First-principles data

K2MnCr2Se6 in C2/m was studied in r2SCAN+rVV10, where its hull distance equals 0.0 meV/atom, its cohesive energy equals 3.66 eV per atom and its theoretical density equals 4.39 g/cc. Within r²SCAN, BaPtAl6 in P4/mmm is found to have an atomic volume of 20.7 Å3/atom. Within r2SCAN+rVV10, thiourea (CH4N2S) in Pnma is found to have an electron occupation of the 3p subshell per sulfur atom of 4.5 and an occupied S 3p band centre relative to the VBM of -1.54 eV. Within r²SCAN, Mg3Au5 in Cmmm is found to have an atomic volume of 17.4 Å3/atom. Within r²SCAN, Sc2MnPd9 in P4/mmm is found to have an electron occupation of the 3d subshell per scandium atom of 1.7, a mean energy of the filled scandium 3d states measured from the Fermi level of -2.63 eV, an electron occupation of the 3d subshell per manganese atom of 5.4, a mean energy of the filled manganese 3d states measured from the Fermi level of -2.99 eV, an electron occupation of the 4d subshell per palladium atom of 9.4 and a mean energy of the filled palladium 4d states measured from the Fermi level of -2.72 eV. Within r2SCAN+rVV10, C4H14Br4N2Pb in P-1 is found to have a m_e* (2° from [110]) of 0.22 m₀ and a conduction-band effective mass along the [1−10] axis of 0.79 m₀. ScMgZn in P6_3/mmc was studied in r²SCAN, where its worst-axis ρ_0λ equals 14.9 ×10⁻¹⁶ Ω m². NaAsTe2 in C2 was studied in r²SCAN, where its r²SCAN bandgap excluding SOC equals 0.68 eV. Cs2LiRhBr6 in P-3m1 was studied in r2SCAN+rVV10, where its average QTAIM charge of Cs equals 0.85 e, its average QTAIM charge of Li equals 0.90 e, its average QTAIM charge of Rh equals 0.72 e and its average QTAIM charge of Br equals -0.56 e. AgZn6Al3 in P-3m1 was studied in r²SCAN, where its Fermi-level DOS projected onto Ag 4d orbitals (per eV per Ag atom) equals 0.026, its Fermi-level DOS projected onto Zn 3d orbitals (per eV per Zn atom) equals 0.008 and its Fermi-level DOS projected onto Al 3p orbitals (per eV per Al atom) equals 0.22. Within r2SCAN+U, Rb2Pu3TiO12 in R-3 is found to have an electron occupation of the 4p subshell per rubidium atom of 6.0, an occupied Rb 4p band centre relative to the VBM of -9.84 eV, an electron occupation of the 6d subshell per plutonium atom of 1.6, an occupied Pu 6d band centre relative to the VBM of -3.83 eV, an electron occupation of the 5f subshell per plutonium atom of 4.7 and an occupied Pu 5f band centre relative to the VBM of -2.15 eV. Within r²SCAN, Ta5GaSi2 in I4/mcm is found to have a rigidity modulus of 144 GPa, a Young modulus of 354 GPa, a Poisson ratio of 0.23, a theoretical density of 13.3 g/cc, a modulus of hydrostatic compression of 220 GPa and a universal anisotropy of 0.03.